## tetragonal Ir1 Ni2 Sn1 [No. 123]
DFT-LDA results
calculated band gap E_g: 0.0 eV

## Ca7Bi3O2 [I4/mmm], +0.8% biaxial strain in the (001) plane
MS-PBEl results
DOS within ~0.4 eV of E_F: 0.375 states/eV per atom

## monoclinic Cu2 Sn1 Te3 [No. 9], uniaxial [001] strain of -2%
DFT (PBEsol) results
calculated band gap E_g: 0.0 eV

## rhombohedral Co4 P4 S1 Se3 [No. 146]
PET-OMat-S (machine-learned potential) results
G_H: 104.8 GPa
modulus of elasticity (Hill average): 251.2 GPa
second-order elastic constant C11: 264.3 GPa
second-order elastic constant C12: 60.62 GPa
second-order elastic constant C13: 83.86 GPa
second-order elastic constant C33: 262.7 GPa

## CoPt4Ni8 [C2/m]
optPBE-vdW results
DOS within ~0.4 eV of E_F: 1.435 states/eV per atom
spin polarization near the Fermi level: -47.73 %
maximum atom-resolved spin moment: 1.763 μB

## monoclinic Al5 Te6 [No. 12]
DFT (PBEsol) results
remark: without LO-TO splitting
highest-frequency Γ mode without LO–TO splitting: 298 cm⁻¹

## monoclinic C₈H₄N₂S₂ [No. 14]
DD-r2SCANH results
calculated band gap E_g: 5.1 eV

## Fe2Pd9Bi [I4/mmm], at 5 GPa
DFT (PBEsol) results
remark: not the ground state
cell volume per atom: 15 Å³/atom

## trigonal Nb1 Pt2 Se6 Ta1 Te2 [No. 156]
r2SCAN+rVV10 results
DOS within ~0.4 eV of E_F: 0.339 states/eV per atom

## rhombohedral Ag1 Al2 Au4 Cu1 [No. 166], shear strain of +4.5% between the [11-20] and [1-100] directions
DFT (PBEsol) results
calculated band gap E_g: 0.0 eV

## tetragonal Co1 Pd2 Zn1 [No. 99]
DFT (PBEsol) results
cell volume per atom: 13 Å³/atom

## tetragonal Rh1 Sn5 U1 [No. 123]
DFT-LDA results
DOS within ~0.2 eV of E_F: 1.467 states/eV per atom
spin polarization near the Fermi level: 55.71 %
maximum atom-resolved spin moment: 1.984 μB

## NaLiZnS2 [P3m1]
HSE06 hybrid DFT results
cell volume per atom: 18 Å³/atom

## monoclinic Bi4 Cl4 S2 Se1 Te1 [No. 8]
M06-SX results
calculated band gap E_g: 2.0 eV

## hexagonal calcium hydride, relaxed from Cmcm
HSE06 hybrid DFT results
enthalpy of formation: -0.5 eV atom⁻¹
experimental value: CaH2 (orthorhombic, C29 type, Pnma): formation enthalpy = -45.1 kcal/mol

## tetragonal Ba1 Fe2 O6 Sr1 [No. 123], shear strain of +4.5% between the [001] and [100] directions
DFT (PBEsol) results
remark: doubtful
spin polarization near the Fermi level: -26.19 %

## trigonal ordered In₀.₅Ga₀.₅As [No. 156]
PET-OMat-S (machine-learned potential) results
min. optical phonon freq. at Γ (imag. as negative): 43.64 cm⁻¹

## orthorhombic Pd1 Si2 Sr1 [No. 63]
HSE06 hybrid DFT results
DOS within ~0.2 eV of E_F: 0.320 states/eV per atom

## monoclinic Cl4 H2 Sn2 [No. 14]
HSE06+D3(BJ) results
conduction-band effective mass: 1.50 mₑ

## C12H12Br12 [P-1]
r2SCAN+rVV10 results
remark: doubtful
directional harmonic mean hole mass ⟨1/m_h*⟩⁻¹: 3.085 mₑ

## orthorhombic Ag1 Li1 Sc2 Te4 [No. 46]
MACE-MPA-0+D3(BJ) (machine-learned potential) results
remark: without LO-TO splitting
highest-frequency Γ mode without LO–TO splitting: 372 cm⁻¹

## Y2Ag2HfZrS8 [C2/m]
r2SCAN meta-GGA results
conduction-band effective mass: 0.38 mₑ

## monoclinic Au1 Ba1 Bi1 Se3 [No. 11]
DFT (PBEsol) results
enthalpy of formation: -0.8 eV atom⁻¹

## trigonal Hg2 K1 Sb2 Tl1 [No. 164]
DFT (PBEsol) results
remark: without LO-TO splitting
highest-frequency Γ mode without LO–TO splitting: 137 cm⁻¹

## orthorhombic Al5 Co2 Ni1 Pt2 [No. 38], uniaxial [010] strain of +1.2%
r2SCAN meta-GGA results
remark: doubtful
maximum atom-resolved spin moment: 1.000 μB

## trigonal Cd2 S3 Zn1 [No. 156]
MACE-MPA-0 (machine-learned potential) results
G_H: 17.41 GPa
modulus of elasticity (Hill average): 47.18 GPa
second-order elastic constant C11: 82.36 GPa
second-order elastic constant C12: 39.11 GPa
second-order elastic constant C13: 36.35 GPa
second-order elastic constant C33: 101.4 GPa

## orthorhombic C1 F1 N1 [No. 59]
PBEsol+D3(BJ) results
calculated direct gap E_g,dir: 6.669 eV

## tetragonal Co4 Cu3 Si1 [No. 139]
r2SCAN-L results
remark: doubtful: it relaxed to a cell whose proportions differ from the given one's by over 8%
DOS within ~0.2 eV of E_F: 0.911 states/eV per atom
spin polarization near the Fermi level: -58.75 %
maximum atom-resolved spin moment: 1.081 μB

## hexagonal O6 Te1 W1 [No. 191]
DFT (PBEsol) results
remark: doubtful: the gap is so narrow that the bands may be crossed or inverted
calculated direct gap E_g,dir: 0.094 eV

## Ga4 S2 Se1 Te1, 2D sheet, -1.5% uniaxial strain along the shortest lattice vector
HSE06+D3(BJ) results
calculated band gap E_g: 2.3 eV

## orthorhombic Al2 B2 Mn3 [No. 65], FM
DFT (PBEsol) results
a: 2.856 Å
lattice parameter b: 17.12 Å
c: 2.815 Å
mass per unit volume: 5.799 g/cm³
⟨d_NN⟩: 2.108 Å

## monoclinic C₆HCl₂N₃O₆ [No. 5]
rVV10 results
B_0: 16 GPa